DFT results

## the aqueous cleavage of the Si-Sn bond of SiH2(OH)-SnH3 (a cluster model of SiGeSn) by F⁻, 3 further explicit waters, etchant at 1 mol/L, direct path with no adduct
ωB97M-V/C-PCM//B3LYP-D4 results
remark: this method missed its lab check; the change with temperature is unreliable; a lower path may exist
lg(k/s⁻¹) per bond from Eyring theory at 80 °C and c(etchant) = 1 mol/L: 5.7

## amorphous InGaZnO4 of low density (4.75 g/cm³), O atom (neighbours In at 2.11 Å (which has 5 O), In at 2.14 Å (6 O), In at 2.17 Å (5 O), In at 2.23 Å (5 O)), defect-free, quenched sample 3, rearranged to a lower form, 1 eV broadening, energy scale calibrated to ZnO's measured peak
LAK with a full core hole on r2SCAN geometries results
remark: such values missed their lab check; a learned potential made the glass
oxygen K-edge XAS onset (0.25 Mb cross-section threshold): 531.52 eV
intensity-weighted mean energy of the O K-edge absorption (528–548 eV): 538.50 eV
photon energy of the 1st of 2 absorption maxima at the oxygen K edge: 533.4 eV
photon energy of O K-edge absorption peak 2 of 2: 539.1 eV

## gaseous CI4, name: tetraiodomethane
CCSD(T)//ωB97X-D3(BJ) results
VIE: 9.01 eV

## rocksalt magnesium oxide, Cu incorporated on the Mg sublattice, charge state -1, free-carrier scattering neglected, defect concentration 1 × 10²⁰ cm⁻³
HSE06 (partly with r2SCAN force constants) + T-matrix and Boltzmann transport results
remark: the same calculation in r2SCAN missed its lab check on dopants that give free carriers; the defect's scattering is probably a little low
average phonon-defect relaxation rate 1/τ at 2 THz, force-constant change only: 0.26 ns⁻¹
average phonon-defect relaxation rate 1/τ at 3 THz, force-constant change only: 1.3 ns⁻¹
average phonon-defect relaxation rate 1/τ at 4 THz, force-constant change only: 6.9 ns⁻¹
average phonon-defect relaxation rate 1/τ at 6 THz, force-constant change only: 93 ns⁻¹
average phonon-defect relaxation rate 1/τ at 8 THz, force-constant change only: 68 ns⁻¹
average phonon-defect relaxation rate 1/τ at 12 THz, force-constant change only: 97 ns⁻¹

## (100) silicon with a 2×1 dimer reconstruction and every dimer atom singly H-terminated, etch step (*Si)2(*SiH)Si(OCH3) + H2O(g) → (*Si)2Si(OCH3)(OH) + *SiH2 (H2O breaking the Si-Si dimer bond), cell area 1.18 nm²
r2SCAN+rVV10 results
remark: this method missed its lab check on barriers
E(TS) − E(adsorbed reactants): 1.38 eV
TS energy relative to isolated reactants: 1.02 eV
back-reaction barrier: 2.07 eV

## H3PO4-mediated Ge–O bond scission in the GeO2 model cluster Ge(OH)F2-OGe(OH)3 in water, microsolvated by 3 extra waters, 1 mol/L etchant, associative route
LC-ωPBE-D3(BJ)/SMD//B3LYP-D4 results
remark: this method missed its lab check
Int3 adduct free energy vs. free reactants (25 °C): -3.3 kJ mol⁻¹
Gibbs free energy change from the separated reactants to the fourth intermediate (an adduct) at 25 °C: 7.8 kJ mol⁻¹
Gibbs free energy of the fifth transition state (Ge–O bond cleavage) relative to the separated reactants at 25 °C: 10.5 kJ mol⁻¹
Gibbs energy ΔG of the post-reactive complex relative to the reactants at infinite separation (25 °C): -0.5 kJ mol⁻¹

## adsorbed H2 on Rh(211)
r2SCAN+rVV10//rev-vdW-DF2 results
remark: the same calculation in rev-vdW-DF2 missed its lab check; the slab's lower magnetic state isn't used
ΔE_ads (negative for stable adsorption): -0.75 eV

## interstitial H near the Ge(001)/GeO2 interface, 0.8 Å into the amorphous GeO2 from interface 1, bonded to 1 O at charge +1, bonded to 1 O at charge -1, Fermi level at the VBM of Ge, against H2 molecules
r²SCAN results
remark: one site in one model; not checked against measurements
E_form(q = +1): 0.23 eV

## amorphous Si3N4 with 4.3 NH2 and 4.3 NH per nm², tricarbonyl(trimethylenemethane)ruthenium adsorbed on a full inhibitor layer of benzoic acid (bound by PhCOOH + NH2* → C7H5O2* + NH3; 4.3 per nm²), 1.16 nm² cell, gas at 10 Pa
transition-state theory on r2SCAN+rVV10 results
remark: not checked against measurements; one patch of a glass that a learned potential made; the slab has a lower form; with estimated vibrations
log10 of the equilibrium fractional coverage of the molecular (non-dissociated) precursor state at 250 °C, ignoring its reactions: -9.8

## monoclinic Sc3OsC4 (space group C2/m), r2SCAN-optimized geometry with lattice parameters b < c < a
GGA-PBEsol results
vF (Fermi-surface average): 4.21 ×10⁵ m/s

## clean Ru(0001), etch step CF4(g) → CF3 (on 1 Ru) + F (on 3 Ru) (CF4 breaking its C-F bond), 1.01 nm² supercell
r2SCAN+rVV10 results
remark: not checked against measurements
forward activation barrier starting from the adsorbed reactant: 1.70 eV
transition state energy with respect to the separated reactants: 1.46 eV
transition-state energy relative to the final state, ETS − EFS: 2.52 eV
overall activation energy, taken as the largest climb from any state to a later one: 1.70 eV

## aqueous half-reaction [MoOCl2(OH)2(H2O)]⁻ + e⁻ ⇌ [MoCl2(OH)4]²⁻
ωB97M-V/SMD//B3LYP-D4 with 12 explicit outer waters results
remark: the method's mean absolute error on like measurements is 0.19 V
standard reduction potential E° versus the standard hydrogen electrode: -0.37 V

## gaseous CuF(OH)⁺, triplet, cation of: fluoro(hydroxo)copper
B2GP-PLYP-D3(BJ)//ωB97X-D3(BJ) results
remark: the singlet is spin-contaminated, so the true gap is probably about twice this; a ground state's spin is unsure
singlet–triplet electronic energy gap (ES − ET): 0.03 eV

## amorphous Ga2O3, O atom (neighbours Ga at 1.85 Å (which has 4 O), Ga at 1.86 Å (4 O), Ga at 1.91 Å (3 O); 2.91 Å from the defect) at an O vacancy holding one H (charge 0; as H on metal; the missing O was bonded to 3 Ga; nearest metals Ga at 1.8 Å, Ga at 2.0 Å, Ga at 2.2 Å, Ga at 3.2 Å and Ga at 3.3 Å)
r²SCAN results
remark: not checked against measurements; a learned potential made the glass; this form is never the stable one in HSE06
oxygen-17 isotropic hyperfine coupling (HFC): -97.0 MHz
principal ¹⁷O hyperfine coupling constant of smallest magnitude: -89.0 MHz
¹⁷O HFC tensor principal value of intermediate magnitude: -90.0 MHz
¹⁷O hyperfine tensor eigenvalue of greatest magnitude: -113 MHz

## amorphous TiO2 with 4.1 OH per nm², reaction C4H9S* + H2O → BuSH + OH* at a full inhibitor layer of butanethiol (bound by BuSH + OH* → C4H9S* + H2O; 2.7 per nm²), 1.46 nm² cell
ωB97M-V//r2SCAN+rVV10 results
remark: r2SCAN+rVV10 missed its lab check on layers' densities and losses; one patch of a glass that a learned potential made
ETS − EIS, with the adsorbed state as initial state (IS): 0.75 eV
ETS relative to the separated reactants: -0.08 eV
energy of the adsorbed products relative to the separated reactants: -0.82 eV
reaction energy to the fully separated products, referenced to the separated reactants: 0.17 eV
product desorption energy: 1.00 eV

## rutile magnesium fluoride, Fe incorporated on the Mg sublattice
r2SCAN with HSE06 band edges results
remark: a further charge may be stable; this method missed its lab check
lowest charge state that is stable: -1 e